DFT results

Formula & Symmetry & Functional & Result \\
\hline
Sm6IrO12 & R-3 & r2SCAN shifted to the HSE06 gap & long-wavelength index of refraction 2.23; ion-clamped dielectric constant 4.96; real part of the complex refractive index at 589 nm 2.54; long-wavelength Δn 0.045; birefringence at 589 nm 0.054; energy at which direct absorption first reaches 1 per micrometre 2.23 eV \\
C16H15BrN2O2 & Cc & r2SCAN+rVV10 shifted to the HSE06 gap & long-wavelength index of refraction 1.93; ion-clamped dielectric constant 3.72; real part of the complex refractive index at 589 nm 2.39; long-wavelength Δn 0.572; birefringence at 589 nm 1.514; energy at which direct absorption first reaches 1 per micrometre 2.13 eV \\
TlSmGeS4 & P21/m & r2SCAN+rVV10 shifted to the HSE06 gap & long-wavelength index of refraction 2.46; ion-clamped dielectric constant 6.07; real part of the complex refractive index at 589 nm 2.60; long-wavelength Δn 0.095; birefringence at 589 nm 0.103; V-number 14 \\
PrPS & Pnma & r2SCAN shifted to the HSE06 gap & long-wavelength index of refraction 3.07; ion-clamped dielectric constant 9.43; real part of the complex refractive index at 589 nm 3.37; long-wavelength Δn 0.150; birefringence at 589 nm 0.507; energy at which direct absorption first reaches 1 per micrometre 1.43 eV \\
CeS₂Br₂ & C2/m & r2SCAN+rVV10 shifted to the HSE06 gap & long-wavelength index of refraction 2.31; ion-clamped dielectric constant 5.34; real part of the complex refractive index at 589 nm 3.14; long-wavelength Δn 0.208; birefringence at 589 nm 1.664; energy at which direct absorption first reaches 1 per micrometre 1.85 eV \\
YbCaI₄ & C2/m & r2SCAN shifted to the HSE06 gap with spin–orbit coupling & long-wavelength index of refraction 1.92; ion-clamped dielectric constant 3.68; real part of the complex refractive index at 589 nm 2.01; long-wavelength Δn 0.084; birefringence at 589 nm 0.150; energy at which direct absorption first reaches 1 per micrometre 2.63 eV \\
RuSnLi₄O₆ & C2 & r2SCAN shifted to the HSE06 gap & long-wavelength index of refraction 2.17; ion-clamped dielectric constant 4.73; real part of the complex refractive index at 589 nm 3.29; long-wavelength Δn 0.396; birefringence at 589 nm 2.451; energy at which direct absorption first reaches 1 per micrometre 2.07 eV \\
SrGeS₃ & C2/m & r2SCAN+rVV10 shifted to the HSE06 gap & long-wavelength index of refraction 2.29; ion-clamped dielectric constant 5.23; real part of the complex refractive index at 589 nm 2.39; long-wavelength Δn 0.179; birefringence at 589 nm 0.209; V-number 16 \\